- clean Si0.75Ge0.25(001)-2×1, strained to the lattice of Si (−1.0%), reaction SiH4(g) → SiH3* + H* (dissociative adsorption; SiH3 goes to the Ge atom and H to the Si atom) at the two atoms of one dimer (bare Si and bare Ge), 2.36 nm² cell: RPBE//r2SCAN+rVV10 (remark: r2SCAN+rVV10 missed its lab check on barriers; one random arrangement of the alloy) activation barrier relative to the adsorbed state 0.32 eV, apparent barrier referenced to separated reactants 0.50 eV, activation energy of the reverse reaction 1.73 eV, overall energy barrier (largest rise from any state to a later one) 0.50 eV
- bare TiN(100), reaction [C4H7O]* + Ru(tmm)(CO)3 → [C4H7O]Ru(tmm)(CO)2* + CO (Ru(tmm)(CO)3 = tricarbonyl(trimethylenemethane)ruthenium) at a full inhibitor layer of butanal (bound by butanal → C4H7O* + ½ H2; 5.6 per nm²), 1.78 nm² cell: r2SCAN+rVV10 (remark: not checked against measurements; an unconfirmed saddle; its electronic state is in doubt) activation energy from the adsorbed state 2.92 eV
- mono-F-terminated Si(100)-(2×1) (one F bonded to each dimer atom), etch step (*Si)2SiF2 → the surface without it + SiF2(g) (SiF2 leaving; once the site has reacted with 1 F2), 1.18 nm² supercell: HSE06-D3(BJ)//r2SCAN+rVV10 with a ωB97M-V cluster correction (remark: r2SCAN+rVV10 missed its lab check on barriers; the saddle may be that of another motion) E$_{act}$ 2.73 eV, E$_{TS}$ − E$_{products}$(ads) 0.16 eV, highest overall barrier between any state and a later state, with the desorption step counted 3.06 eV
- OH-terminated amorphous HfO$_{2}$ (6.7 OH nm⁻²), reaction O-H* + SiMe3(NHSiMe3) → O-SiMe3* + SiMe3(NH2) (SiMe3(NHSiMe3) = hexamethyldisilazane), surface cell area 1.19 nm²: ωB97M-V//r2SCAN+rVV10 (remark: r2SCAN+rVV10 missed its lab check on barriers; a lower path may exist; one patch of a glass that a learned potential made) activation energy from the adsorbed state 0.98 eV, transition-state energy referenced to the reactants at infinite separation -0.16 eV
- InAs(110) surface without adsorbates, reaction Ga(CH3)3(g) → Ga(CH3)2* + CH3* (dissociative adsorption; Ga(CH3)2 goes to the As atom and CH3 to the In atom) at two bonded surface atoms (bare In and bare As), 1.57 nm² supercell: ωB97M-V//r2SCAN+rVV10 (remark: r2SCAN+rVV10 missed its lab check on barriers) activation barrier relative to the adsorbed state 0.35 eV, apparent barrier referenced to separated reactants -0.66 eV, activation energy of the reverse reaction 0.58 eV, overall energy barrier (largest rise from any state to a later one) 0.35 eV
- amorphous SiO$_{2}$ surface with a coverage of 4.1 OH/nm², etch step (*O)Si(OH)3 + H2O(g) → *OH + Si(OH)4(g) (H2O breaking the last Si-O back bond; once the site has reacted with 2 H2O), at the Si atom initially coordinated to four O atoms at 1.62, 1.63, 1.63 and 1.63 Å, breaking the 1.63 Å bond, 1.45 nm² supercell: rev-vdW-DF2//r2SCAN+rVV10 (remark: r2SCAN+rVV10 missed its lab check on barriers; a higher saddle may lie on the way; one patch of a glass that a learned potential made; one site of one small amorphous model; the surface is metastable, as it has a lower form) activation barrier relative to the adsorbed reactants 1.59 eV, ΔE‡ measured from the separated reactants 0.94 eV, transition-state energy relative to the adsorbed products 0.96 eV
- otherwise hydrogen-covered germanium (110) surface, reaction Si2H6(g) → Si2H5* + H* (dissociative adsorption) at two bonded surface atoms (bare Ge and bare Ge), 1.36 nm² supercell: HSE06-D3(BJ)//r2SCAN+rVV10 with a ωB97M-V cluster correction (remark: r2SCAN+rVV10 missed its lab check on barriers) activation barrier relative to the adsorbed state 0.88 eV, apparent barrier referenced to separated reactants 0.33 eV, activation energy of the reverse reaction 2.13 eV, overall energy barrier (largest rise from any state to a later one) 0.88 eV
- bare Cu(111), reaction AcOH → C2H3O2* + H* (by C-H scission; AcOH = acetic acid), 0.88 nm² cell: optB88-vdW//r2SCAN+rVV10 (remark: r2SCAN+rVV10 missed its lab check on barriers) activation energy from the adsorbed state 1.45 eV, transition-state energy referenced to the reactants at infinite separation 0.92 eV